formula, space group, method, result
Al8 La3 Pd3, Immm, DFT-r2SCAN, volume per atom 20.3 Å3/atom
Sc4 Si3, I-43d, DFT-r2SCAN, average Bader charge of Sc 1.51 e; average Bader charge of Si -2.01 e
bismuth tetroxide, P42/mnm, DFT-r2SCAN, ε_1 at 633 nm 2.9; Im(ε) at 633 nm 0.68
Ca3Pd2Au2, C2/m, DFT-r2SCAN, shortest Pd–Pd distance 2.66 angstrom; closest Ca–Pd contact distance 2.78 angstrom; closest Pd–Au contact distance 2.87 angstrom
I1 Mn1 O2, R-3m, r²SCAN+U, Bader volume averaged over Mn sites 10.0 Å3; Bader volume averaged over I sites 24.4 Å3; Bader volume averaged over O sites 13.4 Å3
Mn1 Nb1 O6 Ra2, I4/mmm, r²SCAN+U, average electron effective mass 0.50 mₑ
Br6 Fr2 Gd1 Li1, Fm-3m, r²SCAN+rVV10, calculated min. direct gap 3.44 eV; calculated E_gap with SO coupling 3.20 eV
Al17 Zn12, I-43m, DFT-r2SCAN, orbital-resolved DOS at E_F for Zn 3d (eV⁻¹ per Zn atom) 0.014; orbital-resolved DOS at E_F for Al 3p (eV⁻¹ per Al atom) 0.25